According to DFT (r2SCAN), an Ag1 Cl5 K4(100) slab [I4] (9.5 Å thin film) has an IP of 5.31 eV.
According to DFT (PBEsol), a C1 Ge4 Sn1(010) slab [Cm] (7.6 Å thin film) has an IP of 4.49 eV.
At the DFT (PBEsol) level, an ordered Cd0.4Hg0.4Zn0.2Se(100) slab [I-4m2] (4.2 Å thin film) shows an IP of 5.39 eV.
According to DFT (PBEsol), an In2 S1 Sn1(110) slab [I-42d] (6.6 Å thin film) has an IP of 4.39 eV.